Calculated properties

Compound  Symmetry  System  Theory  Result
wurtzite AlN  P63mc  -3.6% biaxial strain in the (10-10) plane  PBEsol+D3(BJ)  strain-induced change in total energy 34.38 meV per atom; mean in-plane stress (negative in compression) -14.77 GPa
ordered Mg0.5Zn0.5O  P-4m2, No. 115  (001) in-plane biaxial strain of -4.5%, no out-of-plane cell relaxation  MS2  strain-induced change in total energy 48.70 meV per atom; mean in-plane stress (negative in compression) -15.45 GPa
ordered HfS1.5Se0.5  Pm, No. 6  -0.75% biaxial strain parallel to (100)  PET-MAD-S 1.6+D3(BJ) (machine-learned potential)  strain-induced change in total energy 1.273 meV per atom; mean in-plane stress (negative in compression) -1.178 GPa
NaCl-type cadmium sulphide  -  +3% biaxial strain parallel to (111)  TM  strain-induced change in total energy 12.59 meV per atom; mean in-plane stress (negative in compression) 3.470 GPa
Cs2AgTaSe4  Fddd, No. 70  under uniaxial strain of +2% in the [010] direction  r²SCAN  strain-induced change in total energy 0.702 meV per atom; uniaxial stress (+ tensile, − compressive) 0.308 GPa
Ca2SnTe3  Immm  -2% uniaxial strain along [010]  LDA  strain-induced change in total energy 4.886 meV per atom; uniaxial stress (+ tensile, − compressive) -2.662 GPa
BaZnBO3F  P-6, No. 174  (11-20) in-plane biaxial strain of +3%, no out-of-plane cell relaxation  PBEsol  strain-induced change in total energy 13.53 meV per atom; mean in-plane stress (negative in compression) 4.945 GPa
alpha-V2O5  Pmmn  -1.5% biaxial strain in the (100) plane  r²SCAN+D3(BJ)  strain-induced change in total energy 2.461 meV per atom; mean in-plane stress (negative in compression) -2.202 GPa